compound & symmetry & theory & result \\
\hline
Ti2W5 & R-3m & r²SCAN & ε$_2$^inter(3 eV) 18; ε$_2$^inter(5 eV) 22 \\
Ca$_5$Ag$_2$Zn & I4/mcm, #140 & r²SCAN & ε$_2$^inter(3 eV) 2.3; ε$_2$^inter(5 eV) 3.4 \\
MgAl$_5$S$_8$ & F$\bar{4}$3m, #216 & r²SCAN & ε$_2$^inter(0.5 eV) 5.2; ε$_2$^inter(0.75 eV) 2.2; ε$_2$^inter(1 eV) 0.81; ε$_2$^inter(1.25 eV) 0.09; ε$_2$^inter(1.5 eV) 0.16; ε$_2$^inter(2 eV) 0.02 \\
Ca$_2$Cu$_2$Al$_3$ & C2/m, #12 & r²SCAN & ε$_2$^inter(3 eV) 9.5; ε$_2$^inter(5 eV) 5.2 \\
ScZrZn$_2$Ga$_2$ & P$\bar{3}$m1, #164 & r²SCAN & ε$_2$^inter(3 eV) 14; ε$_2$^inter(5 eV) 13 \\
Sc$_4$PNS$_2$ & P2/m, #10 & r²SCAN & ε$_2$^inter(3 eV) 5.9; ε$_2$^inter(5 eV) 8.4 \\
ordered SrIn$_{0.5}$Al$_{1.5}$ & Cm, #8 & r²SCAN & ε$_2$^inter(3 eV) 18; ε$_2$^inter(5 eV) 3.6 \\
PtAg6Au5 & C2/m & r²SCAN & ε$_2$^inter(3 eV) 6.2; ε$_2$^inter(5 eV) 4.7 \\